First-principles data

## (001) monoclinic CaInO₂Cl surface (C2/m, monoclinic)
band alignment in G0W0 (on r²SCAN's bands) results
G₀W₀ ionisation potential (IP): 7.74 eV
electron affinity χ of the lowest-energy surface from G_0W_0: 2.65 eV

## (010) monoclinic Ge₂P₂S₆ surface (Pc, monoclinic)
band alignment in G0W0 (on r²SCAN's bands) results
G₀W₀ ionisation potential (IP): 6.90 eV
electron affinity χ of the lowest-energy surface from G_0W_0: 3.62 eV

## (110) cubic AlSb surface
band alignment in G0W0 (on r²SCAN's bands) results
G₀W₀ ionisation potential (IP): 5.70 eV
experiment: ionisation energy 5.15 eV (single crystal, (110) face, photoelectric threshold)

## (001) tetragonal Sr₃Ga₂O₆ surface (I4/mmm, tetragonal)
band alignment in G0W0 (on r²SCAN's bands) results
G₀W₀ ionisation potential (IP): 5.68 eV
electron affinity χ of the lowest-energy surface from G_0W_0: 2.21 eV

## (010) orthorhombic SrCaSn surface (Pnma, orthorhombic), against: InP
band alignment in G0W0 (on r²SCAN's bands) results
G₀W₀ ionisation potential (IP): 3.76 eV
electron affinity χ at the G_0W_0 level: 3.00 eV
ΔEc relative to InP (G0W0): 1.53 eV
G0W0 hole injection barrier from InP: -2.22 eV
minimum carrier injection barrier from InP in G0W0: -2.22 eV

## (001) tetragonal KMgSb surface (P4/nmm, tetragonal)
band alignment in G0W0 (on r²SCAN's bands) results
G₀W₀ ionisation potential (IP): 3.16 eV
electron affinity χ of the lowest-energy surface from G_0W_0: 0.69 eV

## (110) tetragonal ordered ZnTe₀.₂₅Se₀.₇₅ surface (I-42m, tetragonal), against: water
band alignment in G0W0 (on r²SCAN's bands) results
G₀W₀ ionisation potential (IP): 6.64 eV
electron affinity χ at the G_0W_0 level: 4.11 eV
conduction-band margin for H₂ generation at pH 7 from one-shot GW: -0.08 eV
G0W0 driving force for oxygen evolution at pH 7: 1.39 eV
min(HER margin, OER margin) at pH = 7 (G0W0, lowest-energy facet): -0.08 eV

## Zn8Se7S (F-43m), (110) surface
band alignment in G0W0 (on r²SCAN's bands) results
G₀W₀ ionisation potential (IP): 6.89 eV
electron affinity χ at the G_0W_0 level: 4.09 eV
conduction-band margin for H₂ generation at pH 7 from one-shot GW: -0.07 eV
G0W0 driving force for oxygen evolution at pH 7: 1.64 eV
min(HER margin, OER margin) at pH = 7 (G0W0, lowest-energy facet): -0.07 eV